Calculated properties

Calculations on the reaction O-Ni(iPr-amd)* + H2S → O-Ni(SH)* + HiPr-amd (co-reactant's ligand exchange; following O-H* + Ni(iPr-amd)2 → O-Ni(iPr-amd)* + HiPr-amd; the grafted Ni is bonded to one O and one OH of the surface; iPr-amd = N,N'-diisopropylacetamidinato) on α-cristobalite SiO2(101) with 4.9 single silanols per nm² (1.63 nm² cell) with ωB97M-V//r²SCAN+rVV10 (remark: not checked against measurements; the reference surface isn't in its lowest form; the reference surface relaxed to a lower form) yield an energy of adsorption before reaction, with negative values for bound states of -0.36 eV, an energy of reaction between isolated reactants and isolated products of 0.42 eV, a product-complex energy relative to the separated reactants (products adsorbed, not yet desorbed) of -0.68 eV and an E$_{des}$ of the gaseous product of 1.09 eV. Calculations on gaseous C(OH)2 (name: dihydroxocarbon) with binary-encounter-Bethe (BEB) theory on G0W0 levels//ωB97X-D3(BJ) (remark: not checked against measurements) yield a total ionization cross section at an incident electron energy of 70 eV of 5.62 Å², a total ionization cross section at an incident electron energy of 100 eV of 5.73 Å², a total ionization cross section at an incident electron energy of 200 eV of 4.88 Å², a total ionization cross section at an incident electron energy of 500 eV of 3.03 Å² and a total ionization cross section at an incident electron energy of 1000 eV of 1.88 Å². With DD-r²SCAN, we obtain for Pt on the Mg site in B1 magnesium oxide (N↑ − N↓ equivalent to 1 μB at q = +1 and 2 μB at q = 0) (remark: such values missed their lab check) a PL FWHM (0 K, electron capture, initial charge +1) of 0.89 eV. With optB88-vdW//rev-vdW-DF2, we obtain for Rh(hfac)(CO)2 adsorbed on Rh(211) precovered with 4.5 Si per nm² (1.78 nm² cell, hfac: hexafluoroacetylacetonate) (remark: the same calculation in rev-vdW-DF2 missed its lab check on clean surfaces; it binds differently on the clean surface) a change in adsorption energy relative to the clean surface (positive = weaker binding) of 0.60 eV. Calculations on H interstitial in amorphous Ga-Zn-O (Ga:Zn = 1:1) (162-atom cell, configuration 7) with DD-PBE0 + transition-state theory with r²SCAN prefactors (remark: a learned potential made the glass; the activation energy is too high, to judge by measurements) yield a log10(D [cm²/s]) (q = +1, T = 100 °C) of -17.5, a log10(D [cm²/s]) (q = +1, T = 200 °C) of -14.2, a log10(D [cm²/s]) (q = +1, T = 300 °C) of -12.1 and a log10(D [cm²/s]) (q = +1, T = 400 °C) of -10.6. Calculations on migration of the O atom deeper into Ru at its (10-10) surface (O_ads → O_sub for the weakest-bound of 3 adatoms per cell (4.3 atoms nm⁻²), minimum-energy sites, subsurface site taken within the first 2.15 Å, coadsorbates staying on the surface) with rev-vdW-DF2 + harmonic transition-state theory (remark: not checked against measurements; rough, as the saddle is mainly a motion of other atoms; the saddle leads to a state with another adatom moved) yield a log₁₀ k (T = 200 °C, k in s⁻¹) of -22.6, a log₁₀ k (T = 300 °C, k in s⁻¹) of -16.4 and a log₁₀ k (T = 400 °C, k in s⁻¹) of -12.0. Calculations on an O atom (bonded to 3 Ga; 2.59 Å from the defect) at interstitial H (charge -1; as H on metal; nearest metals Ga at 1.5 Å, Ga at 2.4 Å, Ga at 3.1 Å, Ga at 3.2 Å and Ga at 3.3 Å) in Ga$_{2}$O$_{3}$ in the amorphous state with HSE06 on r²SCAN geometries (remark: such values missed their lab check; a learned potential made the glass; usually not the lowest form at this charge) yield a ¹⁷O C_Q of 5.62 MHz. Calculations on H-containing S_Si complex near the interface of HfO$_{2}$/SiO$_{2}$ on Si$_{0.75}$Ge$_{0.25}$(001) coherently strained to Si (2.5 Å into the Si$_{0.75}$Ge$_{0.25}$ from interface 1, its upper (001) face against SiO$_{2}$) with HSE (remark: one site in one model) yield a net spin moment of the cell at charge 0 of 1 μB and a max. Hirshfeld spin per atom (Si, q = 0) of 0.43 μB. Calculations on the gas-phase adduct of SiH$_{2}$FN(CH$_{3}$)$_{2}$ with HF preceding protonolysis to SiHF$_{2}$N(CH$_{3}$)$_{2}$ and H$_{2}$ (multiplicity = 1) with ωB97X-D3(BJ) yield a Si–H distance (bond broken in the reaction) of 1.48 Å, a MBO(Si–H) for the bond broken during the reaction of 0.95, a H–F distance (bond broken in the reaction) of 0.96 Å, a MBO(H–F) for the bond broken during the reaction of 0.89, a distance between the Si and F atoms that become bonded in the reaction of 3.46 Å and a Si-F Mayer bond order (bond formed by the reaction) of 0.03. Calculations on substitutional N complexed with interstitial O in alpha-germanium (N↑ − N↓ equivalent to 0 μB at q = +1 and 1 μB at q = 0) with HSE (remark: such values missed their lab check) yield a Franck–Condon relaxation energy in charge state +1 after a vertical transition from charge state 0 of 0.43 eV, a S$_{HR}$ in charge state +1, from the geometry of charge state 0 of 21, an effective phonon energy ħΩ in charge state +1, along the +1/0 configuration coordinate of 20 meV, a Franck–Condon relaxation energy in charge state 0 after a vertical transition from charge state +1 of 0.18 eV, a S$_{HR}$ in charge state 0, from the geometry of charge state +1 of 16 and an effective phonon energy ħΩ in charge state 0, along the +1/0 configuration coordinate of 11 meV. Calculations on interstitial O near the interface of amorphous HfO2 on amorphous InGa3Zn2O8 (0.0 Å into the amorphous HfO2 from interface 2, bonded to 2 O at charge +2, bonded to 2 Hf + 1 In + 1 Zn at charge -2) with HSE (remark: one site in one model; includes a wider rearrangement of the stack; the defect moves or rebonds away from this site; not converged with the cell's size; this method missed its lab check) yield a (0/-2) charge transition level above the a-InGa$_{3}$Zn$_{2}$O$_{8}$ VBM of 1.77 eV, an E$_{CBM}$(a-InGa$_{3}$Zn$_{2}$O$_{8}$) − ε(0/-2) of 1.09 eV, a (0/-2) charge transition level above the a-HfO$_{2}$ VBM of 1.70 eV and an E$_{CBM}$(a-HfO$_{2}$) − ε(0/-2) of 3.85 eV. Calculations on an O atom (bonded to 4 In at 2.15 to 2.28 Å) in amorphous indium-zinc oxide (2:1 In:Zn) (undefected host, quenched structure no. 4) with LAK on r²SCAN geometries (remark: such values missed their lab check; a learned potential made the glass) yield a ¹⁷O C_Q of 1.57 MHz.